Computed values

Calculations on Hg3SeTe2 (Imm2) with DFT-r2SCAN yield a lattice constant a of 4.559 Å, a lattice constant b of 13.69 Å and a lattice constant c of 6.430 Å. Calculations on S on the As site (SAs) (site 2 of 3) in In4Al3P4As3 (Cm) (1-in-9 replacement) with DFT-r2SCAN yield a lattice constant a of 7.100 Å, a lattice constant b of 4.093 Å, a lattice constant c of 23.65 Å, a mean distance from the doped site to its 4 nearest neighbours of 2.557 Å and a change in volume per atom of -0.226 %. Calculations on ZrPt2Se3Te3 (Cm) with rVV10 yield a lattice constant a of 6.802 Å, a lattice constant b of 3.921 Å, a lattice constant c of 17.21 Å, a density of 7.965 g/cm³, a mean distance to the nearest neighbour of 2.719 Å and a mean distance from Pt to its 6 nearest neighbours of 2.624 Å. With DFT-HSE06, we obtain for Cl substituting for F (site 1 of 3) in BaBOF3 (P21/c) (1 in 24) a lattice constant a of 4.702 Å, a lattice constant b of 15.88 Å, a lattice constant c of 4.424 Å, a mean distance from the doped site to its nearest neighbour of 2.050 Å and a change in volume per atom of 2.736 %. Calculations on Ti substituting for Sc in LaScO3 (P-6m2) (1 in 12) with DFT-r2SCAN yield a lattice constant a of 5.972 Å, a lattice constant c of 2.997 Å, a mean distance from the doped site to its 6 nearest neighbours of 2.054 Å and a change in volume per atom of -0.684 %. With DFT-r2SCAN, we obtain for HfAuAg (I4mm) a lattice constant a of 3.535 Å and a lattice constant c of 8.797 Å. Calculations on Mo on the Mn site (MoMn) in Mn2Ga5 (P4/mbm) (1-in-12 replacement) with DFT-PBEsol yield a lattice constant a of 8.688 Å, a lattice constant c of 2.660 Å, a mean distance from the doped site to its 12 nearest neighbours of 2.674 Å and a change in volume per atom of 1.330 %. Calculations on Sr substituting for La in BaLaCuSe3 (Pnma) (1 in 8) with DFT-r2SCAN yield a lattice constant a of 11.34 Å, a lattice constant b of 4.295 Å, a lattice constant c of 13.90 Å, a mean distance from the doped site to its 6 nearest neighbours of 3.052 Å and a change in volume per atom of 0.227 %.